Simulation summary

We ran r²SCAN on HSE06 geometries on oxygen-site carbon neighboring a vacant oxygen site (CO–VO) in monoclinic HfO2 in P2_1/c, No. 14 (charge +1, spin 1/2, on the O site with 4 Hf at a mean 2.20 Å and the O site with 3 Hf at a mean 2.08 Å, about C1 symmetry, nucleus: Hf with 6 O at 2.05 to 2.23 Å and 1 C at 2.34 Å, 2.34 Å from the atom with the most spin) (remark: this charge is never the stable one; the isotropic part lacks core polarization) and found that its ¹⁷⁷Hf Fermi contact hyperfine interaction is 77.2 MHz and its ¹⁷⁷Hf anisotropic hyperfine parameter b (A∥ = a + 2b) is 12.1 MHz.